The reaction O-H* + InCl3 → O-InCl2* + HCl (first ligand exchange) on a-InGaZnO4 at a surface coverage of 6.9 OH/nm² (cell area 1.16 nm²) was studied in r2SCAN+rVV10 (remark: one patch of a glass that a learned potential made), where its H-Cl distance at the transition state (a bond that the reaction forms) equals 1.30 Å, its In-O distance at the transition state (a bond that the reaction forms) equals 2.00 Å, its O-H distance at the transition state (a bond that the reaction breaks) equals 2.42 Å, its In-Cl distance at the transition state (a bond that the reaction breaks) equals 3.79 Å and its lower bound on the transition state's imaginary frequency equals 316 cm-1.